DFT results

[HSE06-D3(BJ)//r2SCAN+rVV10] Si(110) surface with each topmost Si atom bonded to one H atom, etch step (*Si)(*SiH)2Si• + XeF2(g) → (*Si)(*SiH)2SiF + XeF(g) (the dangling bond taking F from XeF2), 1.25 nm² cell (remark: not checked against measurements): energy of adsorption before reaction (negative = favourable) = -0.32 eV
[HSE06-D3(BJ)//r2SCAN+rVV10] H-terminated diamond(100)-(2×1), one H per dimer atom, etch step (*C)2(*CH)CH + H2O(g) → (*C)(*CH)CH(OH) + *CH (H2O breaking the C-C back bond), 1.01 nm² cell (remark: not checked against measurements): energy of adsorption before reaction (negative = favourable) = -0.11 eV, energy of the product state with respect to the non-interacting reactants = 3.58 eV